Within GGA-PBEsol, CdHg$_3$Zn$_2$S$_6$ (P3m1) is found to have a C13 of 47.76 GPa, a C33 of 114.9 GPa, a C44 of 17.71 GPa and a polycrystalline Poisson's ratio ν (Hill average) of 0.360.